Simulation summary

formula & symmetry & case & method & remark & principal ²⁹Si hyperfine value (smallest in size) [MHz] & principal ²⁹Si hyperfine value (middle in size) [MHz] & principal ²⁹Si hyperfine value (largest in size) [MHz] \\
\hline
Si & - & carbon–fluorine complex (C_Si–Fᵢ), charge 0, spin 1/2, about Cs symmetry, nucleus: Si with 4 Si at 2.35 to 2.39 Å, 5.14 Å from the atom with the most spin & hybrid DFT (HSE06) & this charge is never the stable one; probably depends on the cell's size; the isotropic part lacks core polarization & -48.1 & -48.4 & -53.6 \\
4H-SiC & P63mc & vacancy of C next to a vacancy of C, 4H polytype, charge -1, spin 1/2, on the quasi-cubic site of C and the quasi-cubic site of C, about C1 symmetry, nucleus: Si with 2 C at 2.14 to 2.16 Å and 3 Si at 2.33 to 2.45 Å, 3.91 Å from the atom with the most spin & hybrid DFT (HSE06) & the isotropic part lacks core polarization & -66.7 & -67.3 & -70.4 \\
β-Si₃N₄ & - & titanium interstitial (Tiᵢ), charge 0, spin 1, about Ci symmetry, nucleus: Si with 4 N at 1.73 to 1.74 Å, 3.47 Å from the atom with the most spin, mean of 2 alike, the higher in isotropic coupling's size of 2 such & hybrid DFT (HSE06) & this charge is never the stable one; the isotropic part lacks core polarization & -11.5 & -12.2 & -13.2 \\
alpha-quartz SiO2 & P3221 & As on Si's site next to B on Si's site, charge +1, spin 1/2, about C1 symmetry, nucleus: Si with 4 O at 1.59 to 1.70 Å, 1.7 Å from the atom with the most spin & hybrid DFT (HSE06) & HSE06, which gave the structure, may spread the hole too far; the isotropic part lacks core polarization & 17.3 & 19.3 & 19.4 \\